Computed values

Within DFT-r2SCAN, a W atom occupying a Sn lattice site (W(Sn)) in stannite-type Cu₂ZnSnSe₄ (1-in-4 replacement) is found to have a lattice parameter along the a axis of 5.679 Å, a lattice parameter c of 11.33 Å, an average distance from the dopant site to its 4 nearest neighbors of 2.441 Å and a ΔV/V (per-atom volumes) of -1.205 %. Within DFT-r2SCAN, Ge substituting for O (6-fold site) in hexagonal La2O3 (P-3m1) (1 in 18) is found to have a lattice parameter along the a axis of 3.971 Å, a lattice parameter c of 6.297 Å, an average distance from the dopant site to its 6 nearest neighbors of 2.976 Å and a ΔV/V (per-atom volumes) of 5.004 %. An Au atom occupying a Ge lattice site (Au(Ge)) in MgGeP₂ (I4̄2d, tetragonal) (1-in-8 replacement) was studied in DFT-r2SCAN, where its lattice parameter along the a axis equals 5.775 Å, its lattice parameter c equals 10.63 Å, its average distance from the dopant site to its 4 nearest neighbors equals 2.405 Å and its ΔV/V (per-atom volumes) equals 0.440 %. Cl substituting for C (site 3 of 8) in 24R-SiC (R3m) (3.12% Cl) was studied in DFT-r2SCAN, where its lattice parameter along the a axis equals 3.097 Å, its lattice parameter c equals 60.88 Å and its ΔV/V (per-atom volumes) equals 1.994 %. Pd₉CuBi₂ (P4/mmm, tetragonal) was studied in DFT-r2SCAN, where its lattice parameter along the a axis equals 4.043 Å and its lattice parameter c equals 11.88 Å. Ta substituting for Zr in Zr2In9 (P-3m1) (1 in 6) was studied in DFT-r2SCAN, where its lattice parameter along the a axis equals 6.197 Å, its lattice parameter c equals 7.983 Å, its average distance from the dopant site to its 12 nearest neighbors equals 3.141 Å and its ΔV/V (per-atom volumes) equals 0.422 %. A Sn atom occupying an Al lattice site (Sn(Al)) (next to 4 P) in Ga₃Al₂P₄Sb (Cm, monoclinic) (1-in-6 replacement) was studied in DFT-r2SCAN, where its lattice parameter along the a axis equals 13.20 Å, its b equals 3.993 Å, its lattice parameter c equals 9.734 Å, its average distance from the dopant site to its 4 nearest neighbors equals 2.573 Å and its ΔV/V (per-atom volumes) equals 1.736 %. Within DFT-r2SCAN, Co₃Se₄O₁₀Cl₂ (C2/m, monoclinic) is found to have a lattice parameter along the a axis of 7.241 Å, a b of 13.96 Å and a lattice parameter c of 5.863 Å.